First-principles data

BH$_{3}$ adsorbate on Si(111) with a complete Si–H termination layer, molecular adsorption, coverage 0.87 nm⁻²; ωB97M-V//r2SCAN+rVV10 (remark: not checked against measurements); adsorption energy (against half a free B2H6 molecule): 0.31 eV
cleavage of chlorine from surface-bound MoCl$_{5}$, with MoCl$_{4}$ and Cl both staying adsorbed, on tetragonal MoSi$_{2}$(112) terminated by silicon; harmonic transition-state theory on RPBE//rev-vdW-DF2; log10 of the forward rate constant in s⁻¹ (200 °C): 13.0; log10 of the forward rate constant in s⁻¹ (300 °C): 13.1; log10 of the forward rate constant in s⁻¹ (400 °C): 13.1; log10 of the backward rate constant in s⁻¹ (300 °C, per site at unit coverages): 5.7; log10 of the reaction probability per collision from the gas (300 °C): 0.0
single-silanol-terminated (101) surface of α-cristobalite SiO$_{2}$ with a hydroxyl density of 4.9 nm⁻², etch step (*O)Si(OH)3 + H2O(g) → *OH + Si(OH)4(g) (H2O breaking the last Si-O back bond; once the site has reacted with 2 H2O), 1.63 nm² surface cell; r2SCAN+rVV10 (remark: not checked against measurements); adsorption energy before reaction (negative if bound): -0.80 eV; reaction energy (from the separated reactants to the separated products): 0.79 eV; reaction energy (from the separated reactants to the separated products, at the best site found): 0.68 eV; reaction energy (from the separated reactants to the adsorbed products, before desorption): -0.36 eV; desorption energy of the gaseous product: 1.16 eV
electron-impact polar dissociation of MnF gas to F⁻ + Mn⁺; PBE0-D3(BJ)//ωB97X-D3(BJ) (remark: not checked against measurements); thermochemical threshold energy at 0 K: 8.64 eV
gas-phase dissociation NbO(OMe)2 → Nb(OMe)2 + O; B2GP-PLYP-D3(BJ)//ωB97X-D3(BJ) (remark: not checked against measurements); bond dissociation energy at 0 K: 7.35 eV
orthorhombic AlZr (space group Cmcm), Al-rich by 0.2 at.%; RPBE + transition-state theory with r2SCAN vibrations (remark: the same calculation in r2SCAN missed its lab check on diffusion in compounds; a lower path may exist); Arrhenius activation energy at 300 °C of the net-transport (not tracer) diffusivity of Zr (along a): 3.52 eV; log10 of the net-transport (not tracer) diffusivity of Zr in cm²/s at 100 °C (along a): -50.1; log10 of the net-transport (not tracer) diffusivity of Zr in cm²/s at 300 °C (along a): -33.6; log10 of the net-transport (not tracer) diffusivity of Zr in cm²/s at 400 °C (along a): -29.0
hexagonal Ru (space group P6$_{3}$/mmc), P replacing Ru at the I$_{2}$ fault, (0001) plane,; r²SCAN; Bader charge of P (on the site nearest the fault plane): -0.40 e; distance from P to its nearest atom (on the site nearest the fault plane): 2.617 Å; Bader charge of P (far from the fault): -0.38 e; distance from P to its nearest atom (far from the fault): 2.597 Å; relaxation volume (far from the fault): -1.3 Å³
Si-N bond breaking by aqueous NH$_{4}$⁺/HF$_{2}$⁻ etchant in the Si nitride model cluster SiF$_{3}$-NHSiH$_{3}$, with 3 extra water molecules treated explicitly, 1 mol L⁻¹ preassembled etchant, via an associative pathway; PBE0-D3(BJ)/SMD//B3LYP-D4 (remark: this method missed its lab check; rough, as its top isn't a saddle; ωB97M-V's Si-N barriers are far below those from measured etch rates); Gibbs energy barrier at 25 °C (largest rise from the reactants or any minimum reached first): 32.2 kJ/mol; log10 of the Eyring rate per bond in s⁻¹ (25 °C, 1 mol/L of preassociated etchant): 7.2
bare (001) face of TiSi$_{2}$ in the C54 structure (Strukturbericht notation), HfCl4 adsorbed on a full inhibitor layer of butylphosphonic acid (bound by BuPO3H2 → PC4H10O3* + H*; 3.8 per nm²), 1.57 nm² supercell; transition-state theory on r2SCAN+rVV10 (remark: not checked against measurements; the slab has a lower form; with estimated vibrations); Arrhenius activation energy of molecular desorption (250 °C): 1.24 eV; log10 of the prefactor of molecular desorption in s⁻¹ (250 °C): 17.6; log10 of the rate constant of molecular desorption in s⁻¹ (150 °C): 2.8; log10 of the rate constant of molecular desorption in s⁻¹ (250 °C): 5.7; log10 of the rate constant of molecular desorption in s⁻¹ (350 °C): 7.6
SiBrI3 adsorbed on Si-terminated NbSi2(10-12); r2SCAN+rVV10//rev-vdW-DF2 (remark: the same calculation in rev-vdW-DF2 missed its lab check on binding energies); harmonic free energy of adsorption at 10 Pa (200 °C): 0.54 eV; harmonic free energy of adsorption at 10 Pa (300 °C): 0.80 eV; harmonic free energy of adsorption at 10 Pa (400 °C): 1.06 eV
bare copper(111), reaction SiH3(NSi2H6) → SiH2(NSi2H6)* + H*, 0.88 nm² supercell; optB88-vdW//r2SCAN+rVV10 (remark: not checked against measurements); reaction energy (from the separated reactants to the adsorbed products, with the surface annealed): -0.78 eV
gas-phase reaction SiH2(CH3)2 → SiHCH3 + CH4; ωB97M(2)//PBE0-D3(BJ) (remark: not checked against measurements); reaction enthalpy at 298 K: 222.7 kJ/mol
hydrogenated amorphous silicon carbonitride (a-SiCN:H, 39 at.% H, Si$_{36}$N$_{22}$C$_{28}$H$_{54}$ cell), reaction Si-C + CH3OH → Si-OCH3 + H-C of one molecule with one Si-C bond, TS geometry, one site chosen for a low TS energy (before reaction: bond length 1.92 Å, Si under attack bound to 2 N and 2 C, departing C bound to 1 H and 3 Si at 93°, 102° and 146° from the bond); r2SCAN+rVV10 (remark: the glass is a bond-switching model); Bader charge of the attacked Si: 2.90 e; Bader charge of the leaving C: -1.99 e; Bader charge of the molecule's O: -1.31 e; Bader charge of the transferred H: 0.56 e
interstitial Te inside the layer of free-standing monolayer GaTe; dielectric-dependent range-separated hybrid r2SCAN (remark: the same atoms are lower as another defect; one charge is never the lowest in HSE06 (negative U); such values missed their lab check); transition level above valence band (0/-1): 2.67 eV; transition level below conduction band (0/-1): 0.17 eV; transition level relative to the vacuum level (0/-1): -3.42 eV; transition level above valence band (-1/-2): 2.47 eV; transition level below conduction band (-1/-2): 0.36 eV; transition level relative to the vacuum level (-1/-2): -3.62 eV
(Ga, Gd)-codoped w-AlN with Ga on 12.5% and Gd on 12.5% of cation sites, zero external stress, random alloy modelled by one Al$_{36}$Ga$_{6}$Gd$_{6}$N$_{48}$ SQS; HSE; longitudinal sound speed along c at open circuit: 8.55 km/s
reaction Sc(MeCp)3* → Sc(MeCp)2* + (MeCp)* on Al/Sc-terminated Al3Sc(111); RPBE//rev-vdW-DF2 (remark: only an estimate, as no saddle converged); activation barrier from the adsorbed reactant: 1.33 eV; energy of the transition state relative to the gas-phase reactant: 1.20 eV
monoclinic HfO2 (space group P21/c), Cu on Hf's site, charge 0, spin 1/2, about C1 symmetry, nucleus: Hf with 7 O at 2.04 to 2.25 Å, 3.49 Å from the atom with the most spin; PBEsol on HSE06 geometries (remark: a lower, rearranged state exists); net spin on the atom (in its Voronoi cell): -0.001 electrons
gas-phase reaction MoOF4 + Si(OOH)(OSiH3)3 → Mo(OOSi(OSiH3)3)(OH)F4, second reactant: a molecular model of a hydroperoxide; surface modeled: silica; ωB97X-D3(BJ); Hirshfeld charge on the Mo in the product: 1.07 e
a-WO$_{3}$ with 4.1 OH/nm² (W native oxide model), reaction O-H* + HfCpCl3 → O-HfCl3* + CpH (HfCpCl3 = trichloro(cyclopentadienyl)hafnium), surface cell area 1.46 nm², p = 10 Pa; transition-state theory on optB88-vdW//r2SCAN+rVV10 (remark: r2SCAN+rVV10 missed its lab check on sticking probabilities; one patch of a glass that a learned potential made; with estimated vibrations); log10 of the rate constant of the reaction from the adsorbed state in s⁻¹ (250 °C): 4.4
electron attachment to an isolated SiH$_{3}$(NCO) molecule with dissociation into neutral SiH$_{3}$ and the NCO⁻ anion; B2GP-PLYP-D3(BJ)//ωB97X-D3(BJ) (remark: not checked against measurements); thermochemical threshold energy at 0 K: 1.46 eV
cubic Zn$_{3}$Ni$_{2}$Si (space group Fd-3m), structure optimized with r2SCAN; r2SCAN + Boltzmann transport with a constant mean free path (remark: not checked against measurements); transverse orbital magnetoresistance Δρ/ρ (averaged over three axes, with field times mean free path at 100 T nm): 3.6 %; transverse orbital magnetoresistance Δρ/ρ (averaged over three axes, with field times mean free path at 1000 T nm): 50 %; longitudinal orbital magnetoresistance Δρ/ρ (averaged over three axes, with field times mean free path at 100 T nm): 2.2 %; longitudinal orbital magnetoresistance Δρ/ρ (averaged over three axes, with field times mean free path at 1000 T nm): 35 %
reaction Co(acac)3* → Co(acac)2* + acac* on Al/Co-terminated CoAl(110), acac: acetylacetonate; harmonic transition-state theory on rev-vdW-DF2 (remark: this method missed its lab check on barriers; DFT didn't follow the whole path); log10 of the forward rate constant in s⁻¹ (200 °C): 10.1; log10 of the forward rate constant in s⁻¹ (300 °C): 10.7; log10 of the forward rate constant in s⁻¹ (400 °C): 11.2; log10 of the backward rate constant in s⁻¹ (300 °C, per site at unit coverages): -2.1; log10 of the reaction probability per collision from the gas (300 °C): 0.0
B4C (space group Cm), interstitial Cu; r2SCAN with HSE06 band edges (remark: a lower state may be missing; a further charge may be stable); highest stable charge: 1 e; lowest stable charge: -1 e
free pair of neutral chlorine and rhenium atoms, lowest-energy state found, with respect to the isolated atoms; scalar-relativistic PBE0 (remark: not checked against measurements; lacks spin-orbit coupling, which matters here); interaction energy (1.6 Å apart): 5.555 eV; interaction energy (1.8 Å apart): -0.580 eV; interaction energy (2 Å apart): -2.770 eV
gas-phase reaction BF2Cl → BF2 + Cl; PBE0-D3(BJ) (remark: not checked against measurements); bond dissociation enthalpy at 298 K: 503.2 kJ/mol; reaction entropy at 298 K and 1 bar: 136 J/(mol K)
gas-phase dissociative electron attachment e⁻ + SiH2(SMe) → SiH(SMe) + H⁻; B2GP-PLYP-D3(BJ)//ωB97X-D3(BJ) (remark: not checked against measurements); thermochemical threshold energy at 0 K: 1.71 eV
clean (0001) face of hexagonal-phase La$_{2}$O$_{3}$, reaction La* + MoF6(g) → [1 Mo in La's place, with 3 F adsorbed]* + LaF3(g) at a top La atom (originally bonded to 6 O), 1.20 nm² surface cell; r2SCAN+rVV10 (remark: not checked against measurements); reaction energy of the conversion: -4.40 eV
gas-phase dissociative ionization e⁻ + Hf(CF3)(OMe)3 → Hf(OMe)3⁺ + CF3 + 2 e⁻; PBE0-D3(BJ)//ωB97X-D3(BJ) (remark: not checked against measurements); thermochemical threshold energy at 0 K: 9.31 eV
180° (100) domain wall of tetragonal KNbO$_{3}$, -3% biaxial strain, ⊥ P$_{s}$; HSE06 on r2SCAN+rVV10 geometries (remark: not checked against measurements); calculated band gap (of a single domain, on the supercell's k-mesh): 3.13 eV; calculated band gap (with the walls, on the supercell's k-mesh): 3.12 eV; valence band edge relative to a single domain's: 0.00 eV; conduction band edge relative to a single domain's: -0.01 eV
missing oxygen atom in the amorphous InGaZnO$_{4}$ network, 3-site average, 2 In + 1 Ga around O, E$_{F}$ = E$_{CBM}$, chemical potential from ½O$_{2}$; HSE (remark: a learned potential made the glass; not checked against measurements; some of its traps are shallow in r2SCAN, and may ionise in a larger cell); formation energy (charge 0): 3.45 eV
(2×2)-O_fcc/Ir(111) at θ_O = 0.25, C atom (bonded to 3 H and N; one of 3 alike) of intact adsorbed NMe3, areal coverage of 0.98 per square nanometer; r2SCAN on r2SCAN+rVV10 geometries; Bader charge of C (ground state): 0.27 e; Bader charge of C (with the core hole, counting its charge): -0.82 e; adsorbate's gain of Bader electrons with the core hole (which overstates the charge transfer): 0.33
free pair of neutral helium and cobalt atoms, lowest-energy state found, separate α and β spatial orbitals; scalar-relativistic r2SCAN; expectation value of S² (0.25 Å apart): 0.75; expectation value of S² (0.3 Å apart): 0.75; expectation value of S² (0.35 Å apart): 0.75; expectation value of S² (0.4 Å apart): 0.75; expectation value of S² (0.45 Å apart): 0.75; expectation value of S² (0.5 Å apart): 0.75